CsZnInP₂ (cesium zinc indium phosphide) [C2/m], (110)-oriented surface, 11.9 Å film; HSE06; mean distance to the nearest neighbour 2.655 Å; distance between the film's outermost nuclei 11.69 Å; shortest distance between two atoms 2.274 Å
ZrMoN₂ (zirconium molybdenum nitride) [Pnma], (010)-oriented surface, 6.1 Å film; HSE06 (remark: doubtful: it includes the strain energy of another functional's geometry); surface energy 2.4 J/m2
SrGe₂I₆ [C2/m]; PET-MAD-S 1.6 (machine-learned potential) (remark: doubtful: it includes the strain energy of another functional's geometry); formation energy -1.0 eV/atom
Sr-Rh-Zn compound Sr₂RhZn [R3m], (112̄0)-oriented surface, 6.5 Å film; r²SCAN+D3(BJ); calculated band gap 0.0 eV
Cu₂CdSnS₂Se₂ [C2], Br incorporated on the Se sublattice, 1 in 8; AM05 (remark: doubtful: it includes the strain energy of another functional's geometry); substitution energy 0.4 eV
MgZn₃S₂Se₂ [R3m], neutral Se-on-S antisite (next to 1 Mg and 3 Zn), 32-atom cell, from the pure elements; r²SCAN; formation energy 0.2 eV
Hf-Ti-Al compound Hf₃Ti₃Al₂ [Pmm2]; PBEsol; volume 18 Å³/atom
AcCuF6 [R-3m], (11-20) surface, 3.6 Å film; r²SCAN; surface energy 0.5 J/m2
alpha-Sr₂VO₄ [I4/mmm], (001)-oriented surface, 18.9 Å film; r²SCAN+rVV10; density of states within about 0.2 eV of the Fermi level 0.324 states/eV per atom; spin polarisation near the Fermi level 97.86 %; largest spin moment on one atom 1.017 μB
Mg-Ti-Rh-In compound Mg₂TiRh₄In [P4/mmm], Ga incorporated on the In sublattice, 1 in 4; MACE-MPA-0 (machine-learned potential); substitution energy -0.7 eV
SrO2 [Immm], (001) surface, 9.7 Å film; PBEsol; ionization potential 3.4 eV
InGa₂TeSe₂ [Cm], two-dimensional (2D) nanosheet, 1 layer; r²SCAN+D3(BJ); cleavage energy 0.3 J/m2
HgMgTe₂ (mercury magnesium telluride) [R3m], (112̄0)-oriented surface, 6.9 Å film; PBEsol; electron affinity 4.0 eV
La2Rh3Ge [P63/mmc], Al substituting for Ge, 1 in 6; r²SCAN; lattice constant a 5.697 Å; lattice constant c 8.128 Å; mean distance from the doped site to its 6 nearest neighbours 2.608 Å; change in volume per atom 0.120 %
InGa₂Sb₃ (indium gallium antimonide) [Cc]; HSE06+SOC; calculated widest gap near the Fermi level 0.393 eV; calculated gap between filled and empty levels 0.393 eV
L12 PtCu₃, (111)-oriented surface, 6.4 Å film; r²SCAN (remark: doubtful); work function 5.0 eV
Hf-Pd-Au compound HfPdAu₂ [Pmmn]; r²SCAN; volume 17 Å³/atom
SrPd₄Si (strontium palladium silicide) [Pmma]; r²SCAN+SOC; density of states within about 0.4 eV of the Fermi level 0.325 states/eV per atom
Pb₃Sn₂Se₄Te [Cm], neutral vacancy on the Pb sublattice (site 3 of 3), 30-atom cell; r²SCAN; mean outward shift of the defect site's first shell of neighbours 0.074 Å; largest shift of a host atom 0.265 Å
Ti-Co-Ni-Al compound TiCo₂Ni₃Al₄ [P4mm], Zn incorporated on the Al sublattice (site 2 of 4), 12.5% Zn; HSE06; density of states within about 0.4 eV of the Fermi level 0.248 states/eV per atom; spin polarisation near the Fermi level 29.48 %; net spin moment of the cell 5.514 μB; largest spin moment on one atom 1.299 μB
ScPtGa [Pnma]; LDA; density of states within about 0.4 eV of the Fermi level 0.507 states/eV per atom
La8PtGe5 [I-4], Sb substituting for Ge (site 2 of 2), 1 in 10; r²SCAN+D3(BJ)-ATM; substitution energy -0.8 eV
Sb₁₂Se₂Te₂₁ [P1], far pair; rVV10; calculated gap between filled and empty levels 0.000 eV
Pd-Pb compound PdPb₂ [I4/mcm]; r²SCAN; density 12.20 g/cm³; mean distance to the nearest neighbour 2.972 Å; lattice constant a 6.936 Å; lattice constant c 5.896 Å; mean distance from Pb to its 15 nearest neighbours 3.434 Å [lab value: a = 6.849, c = 5.833 Å (CuAl2 type, X-ray diffraction)]